Calculated properties

crystal	space group	system	functional	remark	result
baddeleyite (zirconia)	-	Au atom occupying a Zr lattice site, charge 0, spin 1/2, about C1 symmetry, nucleus: O with 3 Zr at 2.08 to 2.18 Å and 1 O at 2.38 Å, 2.38 Å from the atom with the most spin	DD-PBE0 on HSE06 geometries	this charge is never the stable one	¹⁷O isotropic hyperfine coupling constant -33.0 MHz; anisotropic ¹⁷O hyperfine coupling constant b (A∥ = a + 2b) -30.0 MHz; ¹⁷O C$_{Q}$ -2.48 MHz; site spin magnetisation (Voronoi-cell integration) 0.180 electrons
the reaction HCOOH* → COOH* + H* on Ru(10-15) precovered with 8.9 O per nm²	-	1.35 nm² cell	rev-vdW-DF2	this method missed its lab check on clean surfaces' barriers; the layer rearranges into a higher form than its reference, and a lower one may exist; the search may have missed a lower arrangement of the layer; any barrier to entering the layer is left out	E$_{TS}$ − E(gas-phase reactant) 0.02 eV
gas-phase reaction ScBr$_{3}$ + H$_{2}$O$_{2}$ → Sc(OOH)Br$_{2}$ + HBr	-	-	collision-limit rate theory on CCSD(T)//ωB97X-D3(BJ)	the same calculation in ωB97M-V missed its lab check on rates; no saddle was found, and the real rate may be far lower	log10 of an upper limit on the rate constant (cm³ molecule⁻¹ s⁻¹) at 100 °C in the high-pressure limit -9.4; log10 of an upper limit on the rate constant (cm³ molecule⁻¹ s⁻¹) at 200 °C in the high-pressure limit -9.4; log10 of an upper limit on the rate constant (cm³ molecule⁻¹ s⁻¹) at 300 °C in the high-pressure limit -9.3; log10 of an upper limit on the rate constant (cm³ molecule⁻¹ s⁻¹) at 400 °C in the high-pressure limit -9.3
Ag-doped, O-deficient tetragonal HfO$_{2}$ (P42/nmc) with Ag on 6.25% of cation sites and compensating vacancies on 4.69% of O sites	-	stress-free, one quasi-random Hf30Ag2O61 cell	r²SCAN+rVV10	the tetragonal cell is distorted, and is tetragonal only on average	mean Z* of Ag 1.39 e; mean Z* of Hf 5.18 e; mean Z* of O -2.59 e
amorphous Ga-Zn-O with Ga:Zn = 1:5	-	O atom (bonded to 2 Ga and 1 Zn; 3.36 Å from the defect) at an O vacancy (charge 0; the missing O was bonded to 1 Ga and 3 Zn; nearest metals Zn at 1.6 Å, Ga at 1.6 Å, Zn at 2.4 Å, Zn at 2.4 Å and Ga at 3.2 Å)	r²SCAN	not checked against measurements; a learned potential made the glass; with the core hole its sign may differ	O 1s XPS binding energy shift (initial-state approximation) referenced to the mean of all O sites in the defect-free film -0.21 eV; initial-state O 1s core-level binding energy shift relative to the same atom in the defect-free structure -0.31 eV
SiHCl$_{2}$ on the Si-terminated (110) surface of Mo$_{3}$Si precovered with 14.8 F/nm²	-	1.35 nm² cell	optB88-vdW//rev-vdW-DF2	the same calculation in rev-vdW-DF2 missed its lab check on clean surfaces; the surface itself rearranges; the layer rearranges into a higher form than its reference, and a lower one may exist; the layer has a lower arrangement that the search missed; may include a further rebuilding of the surface	formation energy E$_{f}$ with respect to gaseous HCl, SiH$_{4}$ and H$_{2}$ -1.97 eV; shift in adsorption energy vs. the clean surface (positive if weaker) 0.87 eV
otherwise chlorine-covered germanium (001)-(2×1) surface	-	reaction F* + H* → HF(g) (recombinative desorption) at the two atoms of one dimer (Ge-F and Sn-H), 2.56 nm² cell	r²SCAN+rVV10	-	ZPE correction to the barrier -0.07 eV; difference in zero-point energy between the separated products and the reactant state (products minus reactant) 0.01 eV
Si$_{2}$H$_{6}$* → 2 SiH$_{3}$* on Br-precovered Mo(110) (3.6 Br/nm²)	-	1.12 nm² cell	rev-vdW-DF2	this method missed its lab check on clean surfaces' barriers; an adsorbed state may be short-lived; the barrier may be far too high, as the path may not begin at the reactant's lowest pose; only an estimate, as no saddle converged	reverse reaction barrier with respect to separately adsorbed products 0.78 eV
clean Si(111) 2×2 adatom reconstruction	-	band of the scissor of AsH2 bonded to Si (one mode per cell) at the reacting site after the step AsH3(g) → AsH2* + H* (at an adatom and the nearest rest atom (bare Si and bare Si)), 1.5 nm² cell	r²SCAN+rVV10	the product may have lower forms	harmonic vibrational frequency 973 cm^-1; ν̃_harm with H replaced by ²H 693 cm^-1
AlHF$_{2}$* → AlF$_{2}$* + H* on Al/Ru-terminated RuAl(110)	-	-	RPBE//rev-vdW-DF2	this method puts whole depositions too far uphill	energy of reaction with all species adsorbed separately 0.17 eV
Si–O bond cleavage in Si(OH)$_{3}$-OSi(CH$_{3}$)$_{3}$ (silylated oxide or low-k film cluster model) by HF$_{2}$⁻ in aqueous solution	-	3 further explicit waters, etchant at 1 mol/L, associative path	ωB97M-V/SMD//B3LYP-D4	this method missed its lab check	ΔG‡ at 25 °C (maximum rise in G from the reactants or any prior minimum) 83.4 kJ/mol; per-bond log10 TST rate (rate in s⁻¹) for 1 M etchant at T = 25 °C -1.8; log_10 of the second-order transition-state theory rate constant per bond in M⁻¹ s⁻¹ (25 °C, dilute limit) -1.8
16-formula-unit rock-salt MgO supercell with 4 Al_Mg and 2 V_Mg	-	lowest arrangement found, stress-free, space group C2/m, pseudocubic axes a ≤ b ≤ c	DFT-LDA	not checked against measurements	lattice constant a 4.085 Å; cell length b 4.103 Å; c-axis lattice constant 4.114 Å; volume per formula unit 17.24 Å3; maximum deviation of the cell angles from 90° 0.1 deg
cubic copper	Fm-3m	Br randomly substituted for Cu, 5.8 per 100 lattice sites	GGA-PBEsol	-	root-mean-square displacement of atoms from their ideal lattice positions 0.18 Å; largest eigenvalue of the strain tensor relative to the volume-matched perfect crystal, in any cell, accurate to within 2 points 0.9 %
SiFN(CH$_{3}$)$_{2}$* → N(CH$_{3}$)$_{2}$* + SiF* on Co/Si-terminated CoSi$_{2}$(110)	-	-	optB88-vdW//rev-vdW-DF2	the same calculation in rev-vdW-DF2 missed its lab check; the surface itself rearranges	transition-state energy relative to the adsorbed reactant 0.59 eV
bare (0001)-oriented β-Si$_{3}$N$_{4}$ surface	-	C atom (in C4F5; bonded to F and 2 C; one of 2 alike) of reacted octafluorocyclobutane (split into C4F5 (on N and Si) and 3 × F (on Si)), coverage 0.67 per nm²	r²SCAN ΔSCF on r²SCAN+rVV10 geometries	not checked against measurements; the surface is metastable, as it has a lower form; other products may be lower	initial-state part of the C 1s shift (relative to C bonded to 2 F and 2 C in gaseous C4F8) -1.59 eV
cubic tantalum	Im-3m	unsupported Ø 1.54 nm nanowire with [110] axial orientation, made, 48 atoms per repeat	PBEsol on rescaled r²SCAN geometries	this method missed its lab check on elements' work functions	electron work function 3.96 eV
clean Rh(111) surface after uptake of 4.0 S atoms/nm²	-	0.75 nm² cell	rev-vdW-DF2//r²SCAN+rVV10	r2SCAN+rVV10 missed its lab check on level shifts; r2SCAN+rVV10's magnetism here may be an artefact	φ 5.35 eV; ΔΦ relative to the unmodified surface -0.09 eV
cubic BN (F-43m) with Sn/(Sn+B) = 6.25% (5.3×10²¹ cm⁻³)	-	periodic array of neutral dopants, at the undoped r2SCAN lattice, no spin-orbit coupling	LAK on r²SCAN geometries	not checked against measurements	Fermi level position above the CBM (pristine host, same electron density, compensating jellium) 1.112 eV
interstitially incorporated Al in amorphous La$_{2}$Hf$_{2}$O$_{7}$	-	charge +3, mean over cells	r²SCAN	a learned potential made the glass	Al Bader charge, initial configuration of migration 2.55 e; net spin moment at the start of migration 0.0 μ_B; minimum Al–neighbour separation at the beginning of the migration path 1.71 Å; distortion energy of the amorphous matrix in the initial state of migration 6.93 eV
TiN(111), with a full layer of O in the places of the next N, and H on one O in three	-	band of the antisymmetric Ti-O stretch of OH bonded to three Ti (8 modes per cell), 0.9 nm² cell	rev-vdW-DF2	such values missed their lab check in r2SCAN+rVV10; an idealized termination	intensity-weighted centroid of the harmonic frequencies 346 cm^-1
amorphous Al$_{2}$O$_{3}$ with 7.2 OH groups/nm²	-	surface O atom (bonded to Al, and to Si of the adsorbate; 0.1 Å below the adsorbate-free surface's top heavy atom) beside the adsorbed product of the step O-H* + SiH3(NiPr2) → O-SiH3* + HNiPr2, coverage 0.90 per nm²	PBEsol ΔSCF on r²SCAN+rVV10 geometries	its lab check passed, but had no case like this; one small patch, and a learned potential made the glass; the surface is metastable, as it has a lower form; the product may have lower forms	O 1s core-level binding energy (CLBE, from the surface's pre-adsorption vacuum level, aligned to one measured peak) 535.98 eV; oxygen 1s core-electron binding energy shift (ΔCEBE) from the same level in the substrate -0.06 eV
amorphous In-Ga-O with In:Ga = 1:5	-	In atom (bonded to 4 O at 2.01 to 2.14 Å), defect-free, quenched sample 7	r²SCAN with semicore states	such values missed their lab check, which had only other elements; a learned potential made the glass	¹¹⁵In NMR quadrupolar coupling parameter C_Q -360 MHz
diffusion of the interstitial F along the coincidence interface of Al3Sc(111) with Ti-terminated TiN(111)	-	matched at 1:4 surface cells, rotated by 0°, TiN strained by -3.4% and -3.4%	r²SCAN	this method missed its lab check; an idealized interface	E$_{segr}$ vs the same defect in bulk Al$_{3}$Sc (<0 = bound) -0.72 eV
AlN(0001), with three F for every four top Al atoms	-	N atom (bonded to 2 C and Hf; one of 2 alike) of intact adsorbed Hf(NMe2)4, coverage 1.00 per nm²	r²SCAN ΔSCF on r²SCAN+rVV10 geometries	its lab check passed, but had no case like this; the slab has an unscreened polarization field; partly dissociated, with a bond stretched by over 18%; a bond of the surface opens	N 1s final-state shift vs. the substrate line 0.45 eV
amorphous Ga-Zn-O with Ga:Zn = 1:2	-	O atom (bonded to 1 Ga and 2 Zn; 3.81 Å from the defect) at an O vacancy (charge +2; the missing O was bonded to 1 Ga and 2 Zn; nearest metals Zn at 1.8 Å, Ga at 1.9 Å, Zn at 2.2 Å, Ga at 3.1 Å and Zn at 3.4 Å)	HSE06 on r²SCAN geometries	such values missed their lab check; a learned potential made the glass; includes a lasting rearrangement of the glass	NQCC C_Q for ¹⁷O 4.98 MHz
amorphous In-Zn oxide (In:Zn = 1:5)	-	O atom (neighbours Zn at 1.94 Å (which has 4 O), Zn at 1.99 Å (4 O), In at 2.11 Å (5 O), In at 2.30 Å (5 O); 2.43 Å from the defect) at an O vacancy holding one H (charge +1; as H on metal; the missing O was bonded to 2 In and 2 Zn; nearest metals Zn at 2.0 Å, In at 2.2 Å, Zn at 2.3 Å, In at 2.4 Å and In at 2.8 Å)	r²SCAN ΔSCF	not checked against measurements; a learned potential made the glass; without the cell's charged background, about 0.2 eV higher per unit of positive charge	ΔE$_{B}$(O 1s) with respect to the pristine-film O average 0.32 eV
I atom on Ni-terminated δ-Ni$_{2}$Si(100) with axes b < a < c and a PF$_{3}$ precoverage of 2.9 nm⁻²	-	1.05 nm² cell	rev-vdW-DF2	-	Bader net charge Q$_{ads}$ -0.20 e; work function shift upon adsorption 0.03 eV; highest harmonic wavenumber of the adsorbate 127 cm^-1
otherwise H-covered 3C-SiC(001)-2×1	-	reaction H(g) + NH2* → NH* + H2(g) (abstraction by a radical) at a surface Si atom, a neighbouring Si bears H, 1.52 nm² cell	HSE06-D3(BJ)//r²SCAN+rVV10	not checked against measurements; an electron probably moves on adsorption; the surface has already gained unpaired spins	binding energy before reaction (negative if bound) -0.72 eV
otherwise H-covered InN(0001)	-	reaction NH3(g) + C2H5* → NH2* + C2H6(g) (exchange with a surface group; the molecule's H atom bonds to the surface group's C atom, and the rest of the molecule stays on the surface) at a surface In atom, H on three top atoms in four, a neighbouring In bears H, 1.30 nm² cell	RPBE//r²SCAN+rVV10	not checked against measurements	binding energy before reaction (negative if bound) -0.93 eV; energy of the separated products relative to the separated reactants -0.87 eV; reaction energy from separated reactants to adsorbed products, before desorption -0.25 eV
HfO2	Pca21	Lu on Hf's site, charge +1, spin 1, about C1 symmetry, nucleus: Hf with 7 O at 2.02 to 2.18 Å, 3.13 Å from the atom with the most spin	PBEsol on HSE06 geometries	a lower, rearranged state exists; the electron may be partly the host's own	site spin magnetisation (Voronoi-cell integration) -0.015 electrons
near-interface oxygen vacancy in the a-Al$_{2}$O$_{3}$/ZnO(11-20) stack	-	5.6 Å into the ZnO from interface 2, at a site bonded to 4 Zn, Fermi level at the VBM of ZnO, against O2 molecules	r²SCAN	one site in one model; not checked against measurements	defect formation energy E$_{f}$ for q = +2 2.73 eV; defect formation energy E$_{f}$ for q = +1 3.69 eV; defect formation energy E$_{f}$ for q = 0 4.08 eV
fourth transition state in the aqueous cleavage of the Ge-O bond of Ge(OH)3-OGe(OH)3 (a cluster model of GeO2) by oxalic acid	-	3 further explicit waters, etchant at 1 mol/L, associative path; at this point: H transfer	ωB97M-V/SMD//B3LYP-D4	-	Wiberg bond order (WBO) of the germanium–oxygen bond to the leaving group 0.54; IAO partial charge of the central Ge 1.70 e; IAO atomic charge on the departing O atom -0.86 e